TiOCl (titanium(III) oxide chloride) [Pmmn, No. 59] by r2SCAN+rVV10 (remark: doubtful: it includes the strain energy of another functional's geometry) => formation energy -2.65 eV/atom; vs observed: formation enthalpy -2.6 eV/atom (298 K)
O8Ta3W [C2/m, No. 12] by GGA-PBEsol => formation energy -2.49 eV/atom
HfOS5Sr2Zr [Cm, No. 8] by MACE-MPA-0 (machine-learned potential) => formation energy -2.02 eV/atom
ZrPtS2Se2 [Pm] by PET-MAD-S 1.6+D3(BJ) (machine-learned potential) => formation energy -1.02 eV/atom
Ge3MgO4 [Amm2, No. 38] by r²SCAN (remark: doubtful: it includes the strain energy of another functional's geometry) => formation energy -1.48 eV/atom
GaAlO3 [Cc] by r2SCAN+rVV10 (remark: doubtful: it includes the strain energy of another functional's geometry) => formation energy -2.62 eV/atom
Pb2ZrTiO6 (lead zirconate titanate 50/50) [P4/mmm, No. 123] by r²SCAN (remark: doubtful: it includes the strain energy of another functional's geometry) => formation energy -2.64 eV/atom
Al2NP [P3m1] by GGA-PBE => formation energy -0.67 eV/atom
Si7Sn9 [Cmm2, No. 35] by GGA-PBEsol => formation energy 0.13 eV/atom
Al2CdGa2MgO8 [Imm2, No. 44] by MACE-MPA-0+D3(BJ) (machine-learned potential) => formation energy -2.50 eV/atom
GeC (germanium carbide) [P-6m2, No. 187], two-dimensional (2D) nanosheet, 1-layer slab by rSCAN (remark: doubtful: it includes the strain energy of another functional's geometry) => formation energy 0.83 eV/atom
Mo3NbS6Se6W2 [P-62m, No. 189] by LDA (remark: doubtful: it includes the strain energy of another functional's geometry) => formation energy -0.91 eV/atom